Calculated properties

Formula & Symmetry & Theory & Reflectance (450 nm) [%] & Reflectance (550 nm) [%] & Reflectance (633 nm) [%] & Reflectance (650 nm) [%] \\
\hline
Ca2RhPt3Sb4 & P-4m2 & r2SCAN & 38 & 44 & 52 & 54 \\
Sr7Cu44As23 & Fm-3m & r2SCAN & 47 & 44 & 41 & 40 \\
Rh5Ga2Al & Pbam & r2SCAN & 60 & 63 & 62 & 62 \\
LuAgSn & P$\bar{6}$2m, no. 189 & r2SCAN & 51 & 51 & 49 & 48 \\
Au$_{2}$ZrGe & P4/mmm, no. 123 & r2SCAN & 56 & 58 & 58 & 57 \\
ZrNb$_{2}$Ge & Cmcm, no. 63 & r2SCAN & 51 & 55 & 58 & 59 \\
Pd$_{3}$AuB & C2/m, no. 12 & r2SCAN & 49 & 57 & 62 & 62 \\
Pd$_{8}$Ga$_{2}$Ge & Immm, no. 71 & r2SCAN & 58 & 62 & 63 & 63 \\
Pd$_{8}$ZnSi$_{2}$ & C2/m, no. 12 & r2SCAN & 52 & 55 & 56 & 56 \\
L12 LuPt3 & Pm-3m & r2SCAN & 65 & 56 & 46 & 46 \\
Mg$_{2}$AgGa$_{2}$ & P4/mbm, no. 127 & r2SCAN & 72 & 64 & 58 & 62 \\
Ac$_{3}$AgHg$_{2}$ & Cmmm, no. 65 & r2SCAN & 65 & 63 & 62 & 62 \\